We ran DFT (LDA) on a (001) slab of orthorhombic TaW$_{2}$ (#69) (d$_{slab}$ = 20.2 Å) and found that its N(E) within ~0.2 eV of E$_{F}$ is 0.546 states/eV per atom.

We ran WC on a (010) slab of orthorhombic TiNbO$_{4}$ (#65) (d$_{slab}$ = 6.8 Å) and found that its N(E) within ~0.2 eV of E$_{F}$ is 0.687 states/eV per atom.

We ran PW91 on a (001)-oriented film of niobium monocarbide (NbC) (~9 Å thick) and found that its N(E) within ~0.2 eV of E$_{F}$ is 0.407 states/eV per atom.

We ran PBEsol+D3 on a (110) slab of cubic Li$_{3}$Cd (#225) (d$_{slab}$ = 9.3 Å) and found that its N(E) within ~0.2 eV of E$_{F}$ is 0.556 states/eV per atom.

We ran PW91 on monoclinic BeHg$_{2}$Zn (#4) and found that its N(E) within ~0.2 eV of E$_{F}$ is 0.276 states/eV per atom.

When a (110) slab of orthorhombic HfCoIrSi$_{2}$ (#67) (d$_{slab}$ = 9.5 Å) is calculated with DFT-PBEsol, the N(E) within ~0.2 eV of E$_{F}$ is 0.602 states/eV per atom, the spin polarization ratio near the Fermi energy is 0.46 % and the highest spin magnetic moment among all atomic sites is 0.205 Bohr magnetons.

When ZrTiSi2 (P21/m) is calculated with DFT-PBE, the N(E) within ~0.2 eV of E$_{F}$ is 0.294 states/eV per atom.

When L12 Ag$_{3}$Au is calculated with DFT-PBE, the N(E) within ~0.2 eV of E$_{F}$ is 0.306 states/eV per atom.

We ran DFT-PBEsol on the (010) surface of HfCoNiSi2 (C2/m) (7.4 Å film) and found that its N(E) within ~0.2 eV of E$_{F}$ is 0.948 states/eV per atom.

We ran DFT-PBEsol on a (110) slab of tetragonal RhPd (#123) (d$_{slab}$ = 5.8 Å) and found that its N(E) within ~0.2 eV of E$_{F}$ is 1.945 states/eV per atom.

When a (110) slab of tetragonal RhAl$_{3}$ (#123) (d$_{slab}$ = 4.0 Å) is calculated with DFT (LDA), the N(E) within ~0.2 eV of E$_{F}$ is 0.608 states/eV per atom.

When hexagonal VSSe (#186) is calculated with MS2, the N(E) within ~0.2 eV of E$_{F}$ is 0.755 states/eV per atom.

We ran DFT-PBE on a (0001) slab of alpha-cobalt (d$_{slab}$ = 10.1 Å) and found that its N(E) within ~0.2 eV of E$_{F}$ is 0.999 states/eV per atom, its spin polarization ratio near the Fermi energy is -70.02 % and its highest spin magnetic moment among all atomic sites is 1.827 Bohr magnetons.

We ran rev-vdW-DF2 on a (100) slab of tetragonal VCo$_{3}$ (#139) (d$_{slab}$ = 6.9 Å) (remark: doubtful) and found that its N(E) within ~0.2 eV of E$_{F}$ is 1.349 states/eV per atom, its spin polarization ratio near the Fermi energy is -35.22 % and its highest spin magnetic moment among all atomic sites is 1.489 Bohr magnetons.

When a (010) slab of monoclinic HfTiSi$_{2}$ (#11) (d$_{slab}$ = 5.6 Å) is calculated with DFT-PBEsol, the N(E) within ~0.2 eV of E$_{F}$ is 0.527 states/eV per atom.

We ran DFT-PBE on a (110) slab of L21 CrFe$_{2}$Al (d$_{slab}$ = 5.9 Å) (remark: doubtful) and found that its N(E) within ~0.2 eV of E$_{F}$ is 1.043 states/eV per atom, its spin polarization ratio near the Fermi energy is -44.41 % and its highest spin magnetic moment among all atomic sites is 1.947 Bohr magnetons.